Relaxed structures from a DFT study of As on Al's site near the interface of Al2O3 on cation-terminated In0.5Ga0.5As(001)

They can include metastable forms and reference structures, such as a clean host or a free molecule. Learned potentials proposed many of the starting structures, and made any amorphous part.

A periodic cell (Al57As49Ga28H2In28O98, charge -2), relaxed in r2SCAN:
262
Lattice="11.849 0 0 0 11.7451 0 0.4268 0.5867 31.418" pbc="T T T"
In 6.563 5.595 0.034
In 0.468 0.09 0.092
Ga 9.113 3.101 0.1
O 7.906 10.595 0.108
Ga 2.682 3.273 0.23
In 11.457 6.599 0.303
In 6.163 0.064 0.435
Ga 8.996 9.273 0.84
Ga 2.94 9.176 0.894
As 4.41 4.717 1.498
As 7.674 1.799 1.661
As 10.284 4.689 1.653
As 7.569 7.456 1.734
As 1.713 1.653 1.828
As 1.585 7.461 1.839
As 10.569 10.762 1.895
As 4.473 10.636 2.009
In 0.091 3.216 3.118
In 5.957 3.268 3.079
Ga 9.057 0.362 3.229
Ga 3.154 6.07 3.181
Ga 8.924 6.069 3.236
In 6.048 8.958 3.278
In 0.119 9.11 3.329
Ga 3.051 0.348 3.396
As 1.74 4.629 4.614
As 7.686 10.533 4.607
As 4.508 1.795 4.709
As 10.358 1.835 4.699
As 7.565 4.63 4.678
As 4.384 7.584 4.711
As 10.339 7.559 4.663
As 1.733 10.548 4.782
In 6.094 0.242 6.118
Ga 3.091 3.221 6.149
In 0.154 6.123 6.103
Ga 9.012 9.074 6.121
In 0.094 0.318 6.164
Ga 8.978 3.232 6.168
In 6.033 6.143 6.169
Ga 3.083 9.079 6.213
As 7.65 1.731 7.602
As 1.729 1.765 7.609
As 4.44 4.672 7.616
As 10.387 4.684 7.586
As 1.708 7.598 7.609
As 7.642 7.64 7.596
As 10.357 10.546 7.584
As 4.488 10.551 7.602
Ga 9.039 6.17 9.044
Ga 3.115 0.286 9.055
Ga 9.012 0.27 9.074
In 6.059 3.208 9.079
In 11.971 3.222 9.101
Ga 3.088 6.145 9.072
In 6.054 9.089 9.115
In 11.951 9.081 9.066
As 4.471 1.745 10.528
As 10.38 1.723 10.531
As 1.717 4.723 10.535
As 7.675 4.708 10.486
As 4.47 7.567 10.533
As 10.385 7.601 10.538
As 1.739 10.548 10.465
As 7.65 10.575 10.546
Ga 3.07 9.054 11.934
In 0.165 0.249 11.983
Ga 3.112 3.255 11.964
Ga 9.028 3.251 11.971
In 6.114 6.141 12.041
Ga 9.003 9.072 11.99
In 6.091 0.326 12.054
In 12.006 6.182 12.074
As 4.423 10.512 13.335
As 1.738 1.799 13.365
As 10.418 10.496 13.392
As 7.676 1.861 13.468
As 4.497 4.666 13.463
As 10.4 4.673 13.466
As 7.669 7.641 13.501
As 1.754 7.676 13.522
Ga 3.105 0.284 14.748
Ga 9.08 0.29 14.791
In 12.038 3.219 14.938
Ga 3.185 6.178 14.928
In 6.012 9.17 14.914
Ga 9.055 6.145 14.96
In 11.864 9.024 15.028
In 5.968 3.162 15.066
As 1.594 10.743 16.232
As 7.585 10.775 16.15
As 10.477 1.667 16.316
As 1.906 4.629 16.338
As 4.559 1.362 16.362
As 7.634 4.736 16.417
As 4.528 7.635 16.473
As 10.394 7.481 16.565
Ga 2.759 9.025 17.482
Ga 3.069 2.78 17.595
Ga 8.888 9.313 17.574
Ga 9.231 3.281 17.673
In 6.651 6.718 17.864
In 0.294 0.497 18.042
In 0.415 6.022 17.958
O 1.468 7.826 18.19
In 6.549 0.5 18.313
H 10.254 4.275 18.362
O 1.508 2.237 18.54
O 7.695 8.295 18.505
O 9.696 10.674 18.482
O 8.319 2.132 18.781
O 4.287 3.294 18.911
O 2.539 9.919 19.138
O 3.462 5.947 19.58
O 3.8 0.729 19.713
O 0.718 4.785 19.724
Al 4.727 4.795 19.717
Al 1.228 8.67 19.716
O 6.142 5.904 19.766
Al 1.125 3.096 20.022
O 11.595 9.491 20.068
Al 10.34 10.764 20.07
O 11.699 11.969 20.062
Al 3.611 10.834 20.216
O 5.122 9.93 20.405
As 6.825 10.136 20.437
Al 8.399 1.876 20.49
Al 4.188 2.237 20.532
O 11.882 7.196 20.557
O 11.473 2.666 20.866
O 6.702 1.888 20.987
Al 3.187 6.8 21.012
O 2.582 3.09 21.113
O 2.338 8.293 21.068
O 9.474 0.597 21.159
O 5.079 3.82 21.181
Al 0.492 5.687 21.203
Al 6.223 6.726 21.366
O 7.097 8.259 21.428
Al 10.978 8.493 21.442
O 9.516 9.741 21.416
O 8.71 3.369 21.468
Al 11.439 0.983 21.695
Al 6.787 3.623 21.872
O 2.921 10.709 21.91
Al 10.386 3.47 22.022
O 2.122 5.715 22.037
O 7.073 11.199 21.982
O 4.584 6.871 22.057
O 4.379 1.251 22.163
O 11.06 5.074 22.276
O 1.257 1.089 22.424
O 6.951 5.413 22.354
Al 6.092 0.955 22.467
Al 2.889 4.125 22.538
O 9.869 7.481 22.49
Al 8.431 8.56 22.556
Al 2.112 9.247 22.564
O 0.309 9.033 22.692
Al 9.039 11.312 22.714
Al 2.89 0.509 22.783
O 10.912 11.468 23.041
O 10.977 2.357 23.278
O 6.587 2.64 23.318
Al 10.309 6.143 23.534
O 4.143 4.714 23.635
O 1.514 3.79 23.687
O 2.899 8.112 23.724
Al 3.806 6.556 23.768
O 8.662 9.886 23.774
O 8.801 1.028 23.864
Al 1.031 2.089 23.872
Al 11.815 10.259 23.93
Al 7.357 5.912 24.005
O 7.624 7.625 23.951
O 9.029 5.147 24.232
O 1.75 10.317 24.252
O 6.173 12.152 24.332
O 2.799 1.367 24.362
Al 7.335 1.707 24.549
O 11.767 6.426 24.516
Al 1.14 5.145 24.809
O 5.223 6.72 24.798
Al 10.27 1.587 24.855
O 12.059 1.378 25.244
Al 5.041 4.711 25.221
O 6.828 4.757 25.232
Al 8.204 8.879 25.166
Al 2.41 8.972 25.192
O 2.647 5.878 25.293
O 11.02 9.554 25.336
O 6.358 9.496 25.422
O 9.512 7.525 25.607
Al 8.552 4.088 25.693
O 10.235 3.287 25.792
Al 11.421 7.785 25.797
Al 6.073 11.192 25.809
Al 3.717 1.477 25.872
Al 5.402 8.103 25.906
O 7.849 2.453 26.015
O 4.63 3.053 25.955
O 1.265 8.28 26.319
O 3.748 8.709 26.304
O 9.728 12.188 26.251
O 1.008 4.283 26.36
O 4.579 11.796 26.511
Al 0.743 1.006 26.849
O 8.588 9.639 26.768
Al 10.265 10.477 26.762
Al 2.633 5.066 27.043
O 4.542 5.344 26.952
O 2.399 1.464 27.11
Al 11.391 3.611 27.113
O 11.156 6.528 27.109
Al 9.396 6.59 27.091
O 6.561 7.433 27.123
O 12.083 11.152 27.135
O 6.946 11.998 27.186
Al 8.454 1.23 27.34
O 8.738 4.977 27.255
Al 4.872 3.641 27.724
Al 2.614 8.043 27.669
O 11.548 2.016 27.889
O 1.934 6.391 28.041
Al 7.624 8.766 28.082
O 3.114 3.763 28.218
Al 5.595 6.298 28.173
O 10.831 9.39 28.25
Al 5.43 12.07 28.33
O 4.928 2.057 28.439
O 8.762 2.598 28.533
O 6.276 4.577 28.502
Al 12.122 6.139 28.494
O 8.866 7.392 28.507
O 4.162 7.511 28.505
O 6.073 9.673 28.498
Al 3.094 1.915 28.745
Al 8.015 4.167 28.725
O 11.722 4.435 28.719
Al 12.214 10.36 28.669
O 1.965 9.483 28.755
O 9.253 11.973 28.783
O 3.729 11.864 29.131
Al 10.571 1.328 29.242
Al 10 8.412 29.491
Al 5.206 8.531 29.484
O 8.444 9.436 29.565
O 11.437 7.122 29.72
O 6.217 7.088 29.776
Al 3.044 10.453 29.791
Al 8.075 11.106 29.769
O 11.739 11.711 29.773
O 6.537 12.008 29.813
O 1.728 2.073 29.91
Al 0.641 3.473 30.025
O 8.348 4.705 30.432
O 10.893 2.61 30.577
O 4.202 9.372 30.626
H 4.146 3.209 30.677
O 1.503 4.595 31.056
O 10.496 8.799 31.193
O 2.17 10.782 31.279

A periodic cell (Al57As49Ga28H2In28O98, charge -2), relaxed in r2SCAN:
262
Lattice="11.849 0 0 0 11.7451 0 0.4268 0.5867 31.418" pbc="T T T"
In 0.477 0.101 0.064
Ga 9.188 3.117 0.065
O 7.921 10.591 0.128
In 11.391 6.593 0.322
Ga 2.676 3.473 0.389
In 6.174 0.053 0.452
Ga 2.926 9.147 0.889
Ga 8.951 9.244 0.938
As 7.615 1.895 1.629
As 4.198 5.055 1.605
As 10.207 4.727 1.713
As 1.644 1.711 1.836
As 7.402 7.55 1.765
As 1.456 7.543 1.899
As 10.511 10.838 1.89
As 4.415 10.671 2.015
In 5.839 3.475 2.914
Ga 8.945 0.42 3.213
In 11.869 3.262 3.154
Ga 8.787 6.187 3.226
Ga 2.889 6.097 3.328
Ga 2.992 0.417 3.393
In 6.003 9.04 3.351
In 11.88 9.216 3.351
As 4.447 1.93 4.672
As 10.248 1.886 4.725
As 7.46 4.691 4.677
As 10.239 7.655 4.703
As 7.583 10.647 4.713
As 1.54 4.67 4.801
As 4.255 7.672 4.756
As 1.671 10.624 4.826
In 5.97 0.382 6.139
In 5.92 6.21 6.148
In 11.849 0.383 6.164
Ga 3.008 3.264 6.183
Ga 8.862 3.297 6.173
In 11.83 6.218 6.197
Ga 8.91 9.152 6.159
Ga 3.006 9.15 6.262
As 7.536 7.683 7.643
As 10.278 10.618 7.645
As 1.636 1.806 7.666
As 7.549 1.811 7.683
As 4.355 4.74 7.666
As 10.234 4.749 7.673
As 1.609 7.672 7.685
As 4.383 10.656 7.669
Ga 2.989 0.338 9.123
Ga 8.927 0.334 9.109
In 5.963 3.295 9.132
In 11.87 3.281 9.104
Ga 2.995 6.202 9.102
Ga 8.898 6.226 9.114
In 5.961 9.165 9.114
In 11.864 9.159 9.119
As 4.365 1.808 10.592
As 10.3 1.788 10.602
As 1.62 4.765 10.581
As 7.565 4.768 10.618
As 4.368 7.658 10.581
As 10.291 7.668 10.603
As 1.608 10.621 10.605
As 7.577 10.608 10.602
In 6.006 0.374 12.044
Ga 2.986 3.286 12.001
Ga 8.956 3.295 12.033
Ga 2.959 9.1 11.996
In 11.866 0.318 12.111
In 11.912 6.23 12.087
In 5.998 6.253 12.087
Ga 8.933 9.126 12.055
As 4.367 10.555 13.382
As 1.619 1.876 13.5
As 7.603 1.869 13.522
As 4.366 4.744 13.477
As 10.342 4.719 13.547
As 1.631 7.711 13.602
As 7.629 7.669 13.603
As 10.256 10.556 13.574
Ga 3.006 0.294 14.749
In 5.976 9.217 14.925
Ga 8.926 0.362 14.977
In 5.939 3.302 14.966
Ga 3.03 6.172 14.956
In 11.929 3.316 15.099
Ga 9.021 6.151 15.053
In 11.759 9.045 15.127
As 4.442 1.587 16.253
As 1.579 10.741 16.26
As 4.553 7.58 16.4
As 7.398 10.818 16.413
As 10.376 1.695 16.478
As 7.677 4.582 16.501
As 1.751 4.781 16.52
As 10.292 7.495 16.735
Ga 2.92 9.068 17.361
Ga 3.017 2.937 17.622
Ga 8.903 9.383 17.646
In 6.534 6.481 17.805
In 0.255 0.463 18.044
Ga 8.933 2.915 18.009
In 6.071 0.687 18.169
O 1.593 7.995 18.16
In 0.424 6.239 18.31
O 1.602 2.106 18.546
O 9.883 10.65 18.462
O 7.402 8.393 18.58
O 7.891 1.589 18.907
O 4.368 3.274 18.911
H 9.655 3.83 19.034
O 2.963 9.983 19.085
O 4.37 0.711 19.542
O 3.481 5.976 19.495
Al 1.547 8.97 19.607
O 0.785 4.604 19.729
Al 4.657 4.766 19.748
O 6.192 5.693 19.79
As 6.077 8.647 19.77
Al 1.186 2.926 20.047
O 11.79 9.375 20.019
O 5.755 10.328 19.981
Al 10.472 10.66 20.095
O 11.914 11.817 20.066
Al 4.008 10.873 20.206
O 11.777 6.899 20.424
Al 4.405 2.218 20.581
Al 8.095 1.427 20.721
O 11.51 2.525 20.835
O 6.315 2.146 20.883
Al 3.155 6.711 20.993
O 2.365 8.234 20.973
O 9.676 0.459 21.077
O 2.646 2.878 21.075
O 9.587 9.425 21.116
Al 0.478 5.463 21.22
O 7.066 8.076 21.234
Al 11.082 8.31 21.312
O 4.796 3.977 21.362
Al 6.193 6.493 21.421
O 8.622 3.043 21.512
Al 11.521 0.868 21.678
O 3.164 10.573 21.797
Al 6.799 3.587 21.919
O 7.44 11.916 21.908
Al 10.347 3.269 21.975
O 2.144 5.59 21.963
O 4.573 6.786 22.028
O 4.358 1.065 22.131
O 10.999 4.896 22.25
O 1.329 0.917 22.44
Al 3.11 4.035 22.434
O 6.996 5.311 22.403
O 9.952 7.387 22.435
Al 8.54 8.53 22.357
Al 2.192 9.164 22.484
Al 6.043 1.004 22.594
O 0.389 8.924 22.601
Al 9.058 11.472 22.756
Al 2.912 12.029 22.873
O 10.94 11.351 22.972
O 11.077 2.245 23.239
O 6.56 2.604 23.357
Al 10.329 6.052 23.51
O 8.651 9.9 23.549
O 1.664 3.711 23.618
O 2.967 8.056 23.649
O 4.21 4.672 23.714
Al 1.14 2.026 23.834
Al 3.869 6.494 23.845
O 7.691 7.634 23.752
Al 11.868 10.164 23.828
O 8.915 1.103 23.936
Al 7.335 5.949 24.065
O 1.866 10.302 24.064
O 9.019 5.122 24.205
O 6.24 12.108 24.348
O 2.899 1.258 24.375
O 11.835 6.324 24.436
Al 7.395 1.685 24.591
Al 1.252 5.069 24.745
O 5.382 6.751 24.712
Al 10.39 1.608 24.902
Al 8.269 8.879 25.017
Al 2.491 8.951 25.106
O 12.169 1.358 25.23
Al 5.124 4.552 25.247
O 6.879 4.707 25.234
O 11.085 9.501 25.245
O 2.704 5.904 25.26
O 6.434 9.469 25.329
O 9.567 7.476 25.478
O 10.338 3.29 25.74
Al 8.63 4.065 25.658
Al 11.502 7.722 25.704
Al 6.139 11.134 25.836
Al 3.782 1.398 25.91
Al 5.477 8.099 25.888
O 7.921 2.445 26.033
O 4.737 2.939 25.971
O 1.33 8.276 26.207
O 3.816 8.706 26.211
O 9.826 12.155 26.241
O 1.118 4.244 26.309
O 4.634 11.711 26.518
O 8.656 9.618 26.637
Al 10.348 10.432 26.716
Al 0.818 0.975 26.852
O 4.627 5.287 26.9
Al 9.461 6.604 27.023
O 6.657 7.402 27.04
O 2.471 1.432 27.125
Al 11.492 3.606 27.09
Al 2.704 5.05 27.05
O 11.226 6.546 27.059
O 12.173 11.1 27.065
O 8.851 4.976 27.172
O 7.013 11.975 27.162
Al 8.541 1.164 27.33
Al 2.674 8.04 27.613
Al 4.969 3.589 27.75
O 11.627 2.006 27.844
O 1.973 6.399 27.986
Al 7.667 8.768 28.009
Al 5.716 6.268 28.136
O 3.208 3.748 28.208
O 10.861 9.407 28.228
O 8.977 2.547 28.432
O 6.421 4.518 28.421
O 8.929 7.425 28.415
O 4.231 7.492 28.393
O 6.063 9.648 28.388
Al 5.477 11.996 28.353
O 4.989 2.003 28.458
Al 12.161 6.164 28.488
Al 8.196 4.115 28.63
Al 0.411 10.362 28.641
O 11.825 4.439 28.674
O 2.011 9.462 28.694
Al 3.157 1.893 28.77
O 9.298 11.949 28.788
O 3.771 11.825 29.13
Al 10.586 1.383 29.196
Al 5.251 8.487 29.447
Al 10.006 8.427 29.478
O 8.444 9.445 29.491
O 6.28 7.064 29.698
O 11.479 7.168 29.699
O 11.796 11.734 29.706
Al 3.073 10.412 29.778
Al 8.137 11.103 29.801
O 6.577 11.959 29.814
O 1.793 2.088 29.906
Al 0.708 3.489 30.034
O 8.761 4.663 30.18
O 10.985 2.593 30.569
O 4.217 9.313 30.6
H 4.121 3.365 30.822
O 1.48 4.661 31.066
O 10.411 8.776 31.211
O 2.171 10.76 31.241
In 7.08 5.928 31.39

A periodic cell (Al57As49Ga28H2In28O98), relaxed in HSE06:
262
Lattice="11.849 0 0 0 11.7451 0 0.4268 0.5867 31.418" pbc="T T T"
In 6.516 5.644 0.02
In 0.526 0.09 0.087
Ga 9.087 3.125 0.068
O 7.881 10.573 0.128
Ga 2.678 3.308 0.241
In 11.419 6.605 0.272
In 6.153 0.041 0.464
Ga 2.946 9.148 0.846
Ga 8.978 9.262 0.85
As 4.403 4.74 1.523
As 7.655 1.807 1.654
As 10.262 4.701 1.651
As 1.699 1.675 1.84
As 1.55 7.469 1.825
As 7.534 7.463 1.759
As 10.566 10.771 1.878
As 4.444 10.62 2.014
In 0.057 3.226 3.122
In 5.944 3.271 3.081
Ga 9.039 0.37 3.22
Ga 3.113 6.088 3.189
Ga 8.901 6.073 3.244
In 6.017 8.966 3.301
In 0.1 9.118 3.321
Ga 3.028 0.349 3.402
As 1.692 4.646 4.636
As 7.647 10.555 4.631
As 4.48 1.811 4.721
As 10.324 1.849 4.716
As 7.529 4.641 4.698
As 4.346 7.599 4.737
As 10.312 7.581 4.677
As 1.692 10.559 4.798
In 6.05 0.264 6.139
In 0.106 6.14 6.123
Ga 8.972 9.089 6.137
In 11.9 0.327 6.169
Ga 3.048 3.232 6.162
Ga 8.934 3.244 6.189
In 5.989 6.152 6.177
Ga 3.038 9.095 6.234
As 1.671 1.777 7.636
As 7.594 1.753 7.649
As 4.393 4.694 7.645
As 10.333 4.709 7.624
As 1.65 7.622 7.648
As 7.586 7.653 7.625
As 4.427 10.585 7.641
As 10.316 10.57 7.618
Ga 3.035 0.301 9.098
Ga 8.963 0.287 9.104
In 5.999 3.238 9.11
In 11.912 3.234 9.111
Ga 3.03 6.162 9.096
Ga 8.974 6.19 9.083
In 5.999 9.116 9.118
In 11.898 9.107 9.098
As 10.329 1.749 10.581
As 4.397 1.776 10.569
As 1.64 4.738 10.566
As 7.603 4.733 10.559
As 4.403 7.617 10.56
As 10.327 7.636 10.589
As 1.632 10.59 10.559
As 7.589 10.586 10.584
In 6.031 0.359 12.046
Ga 3.013 3.264 11.991
Ga 8.976 3.264 12.017
Ga 2.983 9.072 11.971
Ga 8.942 9.1 12.039
In 11.898 0.284 12.093
In 6.035 6.209 12.061
In 11.928 6.191 12.091
As 4.378 10.546 13.351
As 1.628 1.861 13.475
As 7.605 1.866 13.521
As 4.392 4.728 13.458
As 10.34 4.693 13.537
As 10.263 10.544 13.538
As 1.651 7.685 13.57
As 7.626 7.652 13.578
Ga 3.013 0.277 14.731
In 5.962 9.2 14.901
Ga 8.94 0.352 14.971
In 5.971 3.333 14.983
Ga 3.053 6.159 14.955
In 11.923 3.282 15.087
Ga 8.995 6.122 15.051
In 11.765 9.022 15.066
As 4.445 1.606 16.23
As 1.527 10.754 16.203
As 4.506 7.629 16.397
As 7.407 10.777 16.385
As 10.355 1.703 16.49
As 1.752 4.748 16.5
As 7.606 4.678 16.561
As 10.335 7.458 16.669
Ga 2.84 9.096 17.354
Ga 3.013 2.923 17.638
Ga 8.933 9.302 17.578
In 6.441 6.63 17.879
In 0.259 0.465 18.035
Ga 8.896 2.964 18.007
In 6.096 0.719 18.083
O 1.55 7.967 18.14
In 0.432 6.197 18.295
O 9.799 10.601 18.464
O 1.611 2.08 18.567
O 7.466 8.368 18.611
O 7.853 1.635 18.904
O 4.369 3.201 18.951
H 9.66 3.857 19.026
O 2.74 10.073 19.027
O 3.427 5.923 19.49
O 4.612 0.482 19.641
Al 1.452 8.946 19.58
O 0.753 4.583 19.728
Al 4.628 4.739 19.766
O 6.098 5.785 19.779
O 5.237 9.405 19.939
O 11.703 9.35 19.987
As 6.967 9.442 19.99
O 11.85 11.8 20.039
Al 1.182 2.915 20.06
Al 10.417 10.648 20.078
Al 3.968 10.643 20.165
O 11.771 6.893 20.416
Al 4.435 2.148 20.591
Al 8.06 1.461 20.73
O 11.502 2.511 20.848
O 6.311 2.171 20.916
O 2.337 8.257 20.933
Al 3.135 6.731 20.959
O 9.627 0.47 21.078
O 2.65 2.867 21.069
Al 0.469 5.461 21.212
O 9.565 9.428 21.159
O 7.161 8.121 21.252
Al 11.059 8.299 21.307
O 4.796 3.975 21.373
Al 6.17 6.614 21.37
O 8.602 3.071 21.512
Al 11.494 0.848 21.648
O 3.134 10.59 21.792
Al 6.755 3.646 21.927
O 2.134 5.602 21.949
O 7.397 11.929 21.928
Al 10.328 3.266 21.966
O 4.548 6.834 21.998
O 4.34 1.117 22.175
O 10.985 4.893 22.242
O 1.29 0.932 22.437
Al 3.104 4.043 22.415
O 6.958 5.394 22.37
Al 8.566 8.519 22.436
O 9.954 7.38 22.458
Al 2.167 9.182 22.456
Al 6.025 1.055 22.624
O 0.365 8.942 22.574
Al 9.04 11.497 22.765
Al 2.885 12.056 22.851
O 10.917 11.371 22.956
O 11.041 2.296 23.273
O 6.559 2.656 23.371
Al 10.315 6.024 23.499
O 1.651 3.726 23.609
O 2.929 8.069 23.624
O 8.646 9.927 23.576
O 4.187 4.711 23.696
Al 1.086 2.051 23.818
Al 3.849 6.525 23.796
O 7.675 7.673 23.808
Al 11.846 10.178 23.8
O 8.905 1.118 23.958
Al 7.295 5.985 24.05
O 1.828 10.303 24.052
O 8.981 5.173 24.247
O 2.849 1.25 24.384
O 11.792 6.338 24.446
O 6.229 12.17 24.389
Al 7.397 1.734 24.593
Al 1.225 5.092 24.719
O 5.345 6.801 24.693
Al 10.346 1.685 24.935
Al 8.248 8.933 25.045
Al 2.448 8.953 25.075
Al 5.074 4.602 25.233
O 6.828 4.765 25.244
O 2.67 5.927 25.237
O 11.066 9.553 25.24
O 12.126 1.456 25.256
O 6.417 9.536 25.366
O 9.531 7.557 25.533
Al 8.566 4.138 25.718
Al 11.45 7.757 25.697
O 10.277 3.363 25.807
Al 3.742 1.438 25.903
Al 5.452 8.149 25.856
Al 6.141 11.206 25.88
O 7.893 2.502 26.036
O 4.665 3.002 25.979
O 1.292 8.304 26.202
O 3.78 8.735 26.188
O 9.795 0.504 26.307
O 1.076 4.296 26.306
O 8.639 9.7 26.649
O 4.637 11.795 26.562
Al 10.332 10.505 26.69
Al 0.786 1.044 26.852
O 4.56 5.348 26.88
Al 2.655 5.099 27.009
Al 9.412 6.655 27.042
O 2.44 1.473 27.137
Al 11.468 3.66 27.1
O 11.175 6.567 27.054
O 6.6 7.468 27.065
O 12.142 11.172 27.063
O 8.731 5.062 27.25
O 7.003 12.049 27.226
Al 8.499 1.303 27.393
Al 2.647 8.085 27.577
Al 4.88 3.664 27.739
O 11.598 2.063 27.887
O 1.957 6.448 27.97
Al 7.665 8.85 27.997
Al 5.62 6.338 28.109
O 3.133 3.808 28.206
O 10.859 9.458 28.204
Al 12.148 6.207 28.447
O 8.894 7.48 28.443
O 4.199 7.555 28.396
O 6.088 9.705 28.411
Al 5.456 12.115 28.361
O 4.946 2.097 28.482
O 8.724 2.697 28.525
O 6.265 4.635 28.48
Al 0.418 10.392 28.604
Al 8.003 4.251 28.72
O 11.79 4.495 28.688
O 2.013 9.518 28.671
Al 3.118 1.952 28.768
O 9.285 12.098 28.866
O 3.752 11.902 29.151
Al 10.676 1.349 29.259
Al 10.014 8.483 29.442
Al 5.231 8.564 29.406
O 8.473 9.529 29.472
O 6.211 7.116 29.737
O 11.477 7.196 29.674
O 11.831 11.734 29.731
Al 3.069 10.468 29.752
Al 8.106 11.175 29.784
O 6.542 12.022 29.842
O 1.748 2.122 29.923
Al 0.664 3.527 30.023
O 8.32 4.768 30.44
O 10.911 2.667 30.555
O 4.219 9.371 30.571
H 4.149 3.242 30.691
O 1.508 4.637 31.073
O 10.44 8.784 31.175
O 2.183 10.764 31.239
